Simulation summary

With DFT (r2SCAN), we obtain for Cu$_{8}$Ga$_{2}$Al in No. 12 a closest Cu–Ga contact distance of 2.50 Å, a closest Cu–Al contact distance of 2.55 Å and a nearest-neighbour spacing d(Cu–Cu) of 2.55 Å.

With DFT (r2SCAN), we obtain for Ag6ZnF12 in R-3 a closest Zn–F contact distance of 2.01 Å and a closest Ag–F contact distance of 2.16 Å.

Calculations on SrMo2O4(AsO4)2 in P21/c with DFT (r2SCAN) yield a closest As–O contact distance of 1.68 Å, a closest Mo–O contact distance of 1.70 Å and a closest Sr–O contact distance of 2.56 Å.

Calculations on Ti2OF5 in Imm2 with r2SCAN+U yield a closest Ti–O contact distance of 1.80 Å and a closest Ti–F contact distance of 1.96 Å.

With DFT (r2SCAN), we obtain for Ca4Ir6O19 in I23 a closest Ir–O contact distance of 1.93 Å and a closest Ca–O contact distance of 2.25 Å.

With DFT (r2SCAN), we obtain for KSrPuF$_{6}$ in No. 163 a closest Pu–F contact distance of 2.30 Å, a closest Sr–F contact distance of 2.43 Å and a closest K–F contact distance of 2.68 Å.

With DFT (r2SCAN), we obtain for cryolite-type Na$_{3}$GaF$_{6}$ a closest Ga–F contact distance of 1.89 Å and a closest Na–F contact distance of 2.21 Å.

With r2SCAN+rVV10, we obtain for Sb₂OSeS in C2/m a closest Sb–O contact distance of 2.02 Å, a closest Sb–S contact distance of 2.44 Å and a closest Sb–Se contact distance of 2.63 Å.

Calculations on Rb2Li2GeO4 in P-1 with DFT (r2SCAN) yield a closest Ge–O contact distance of 1.74 Å, a closest Li–O contact distance of 1.86 Å and a closest Rb–O contact distance of 2.79 Å.

With DFT (r2SCAN), we obtain for Ba(ClO$_{3}$)$_{2}$·H$_{2}$O in No. 15 a closest H–O contact distance of 0.97 Å, a closest Cl–O contact distance of 1.49 Å and a closest Ba–O contact distance of 2.70 Å.

With DFT (r2SCAN), we obtain for matlockite-type CaHCl a closest Ca–H contact distance of 2.32 Å and a closest Ca–Cl contact distance of 2.90 Å.

With DFT (r2SCAN), we obtain for Ba2CaSi4B2O14 in I-42m a closest B–O contact distance of 1.47 Å, a closest Si–O contact distance of 1.59 Å, a closest Ca–O contact distance of 2.35 Å and a closest Ba–O contact distance of 2.72 Å.